Mg3SSe2 (Immm), (001) surface, 11.4 Å film by HSE06 → calculated bandgap 2.18 eV